PBEsol run on WIr2Ga, (110) film, about 10 Å thick, with Sn for the outermost Ga finished: density of states within about 0.2 eV of the Fermi level = 0.590 states/eV per atom
HSE06 run on ordered Ge0.875Si0.125 [Pm, monoclinic], germanium-site phosphorus (site 7 of 7), 1-in-28 replacement finished: theoretical widest gap near the Fermi level = 0.397 eV, theoretical gap between filled and empty levels = 0.000 eV
r2SCAN+D3(BJ)-ATM run on Ta2V3W [R-3m, rhombohedral], neutral missing vanadium atom, relative to the pure elements, supercell of 24 atoms finished: formation energy = 3.77 eV
PBEsol run on Ni3Si (trinickel silicide) [Pm-3m, cubic], silicon-site cadmium, 1-in-8 replacement finished: substitution energy = 2.92 eV
EV93 run on Zr6RuTe2 [P31m] finished: density of states within about 0.4 eV of the Fermi level = 0.800 states/eV per atom
r2SCAN run on WMoIrAg(010) slab [Pmm2, orthorhombic], 11.2 Å thick finished: mean distance to the nearest neighbour = 2.661 Å, distance between the film's outermost nuclei = 9.336 Å, shortest distance between two atoms = 2.563 Å
r2SCAN run on FrRbO4 [C2/m, monoclinic] finished: lattice constant a = 7.820 Å, lattice constant b = 4.329 Å, lattice constant c = 8.450 Å, density = 4.792 g/cm³, mean distance to the nearest neighbour = 1.852 Å, β of the conventional cell = 115.5 °
PBEsol run on CaBi2ZrO6 [R3, rhombohedral], neutral missing oxygen atom (4-fold site), relative to the pure elements, supercell of 30 atoms finished: formation energy = 4.21 eV
PET-OMat-S (machine-learned potential) run on BaCu3In [I4mm] finished: volume = 22.0 Å³ per atom
HSEsol run on Pt4Ni5, (100) film, about 8 Å thick ({110} on the underlying cubic axes), with Cu for the outermost Ni (remark: doubtful: the cells may be in different spin or electronic states, so their differences needn't come from the stated change) finished: density of states within about 0.2 eV of the Fermi level = 0.265 states/eV per atom, spin polarisation near the Fermi level = 26.03 %, largest spin moment on one atom = 1.266 μB
PBEsol run on Ta5NbMo6 [Immm, orthorhombic] finished: density of states within about 0.4 eV of the Fermi level = 0.722 states/eV per atom
r2SCAN+SOC run on ZrAgAl [P31m, trigonal], neutral missing silver atom (next to 6 Al and 3 Zr), 27 atoms per supercell finished: density of states within about 0.4 eV of the Fermi level = 0.534 states/eV per atom
r2SCAN run on Sr9In3O2 [P-3m1, trigonal], neutral indium self-interstitial, 28 atoms per supercell finished: largest shift of a host atom = 0.296 Å
HSE06 run on Zr5RuFe4(110) slab [P4/mmm, tetragonal], 6.7 Å thick (remark: doubtful) finished: work function = 4.17 eV
PBEsol run on KCN6O2 [P-1, triclinic], carbon-site phosphorus, 1-in-4 replacement (remark: doubtful) finished: theoretical widest gap near the Fermi level = 1.199 eV
HSE06 run on HfNbZn2 [P4/mmm, tetragonal], neutral missing zinc atom, relative to the pure elements, supercell of 32 atoms (remark: doubtful: it includes the strain energy of another functional's geometry) finished: formation energy = 2.48 eV
WC run on CaFe2SiP(100) slab [I4mm, tetragonal], 3.9 Å thick finished: net magnetic moment = 0.69 μB per atom
PBEsol+SOC run on double perovskite Sr2AlTaO6 [Fm-3m], Gd substituting for Ta, 1 in 4 finished: net spin moment of the cell = 4.971 μB, largest spin moment on one atom = 6.411 μB, largest orbital moment on one atom, in size = 0.118 μB
LDA run on Tl2SnF2Br3Cl [Cm, monoclinic] finished: mean electron effective mass = 0.70 electron masses
LDA run on ordered Sc2S0.5Se2.5 [C2/m, monoclinic], selenium-site phosphorus (site 1 of 3), 1-in-15 replacement finished: density of states within about 0.4 eV of the Fermi level = 0.225 states/eV per atom
N12 run on Tl2Cu2HfS4 [C2/m], (010) surface, 5.6 Å film finished: ionization potential = 4.35 eV
r2SCAN run on Ti3SiO8 [P3m1] finished: formation energy = -3.16 eV per atom
r2SCAN run on Rb2PdF3Cl [Amm2, orthorhombic] finished: lattice constant a = 3.806 Å, lattice constant b = 9.941 Å, lattice constant c = 8.302 Å
HSE06 run on MgNi2In [P4/mmm, tetragonal] finished: density of states within about 0.4 eV of the Fermi level = 0.403 states/eV per atom